DFT results

[optB88-vdW//rev-vdW-DF2] dissociation of adsorbed CH3CH2OH into adsorbed CH3CHOH and H on (CH3)3CN-precovered Mo(110) (2.9 (CH3)3CN per nm²), surface cell area 1.75 nm² (remark: the same calculation in rev-vdW-DF2 missed its lab check on clean surfaces' barriers; any barrier to entering the layer is left out): ETS − E(gas-phase reactant) = 0.11 eV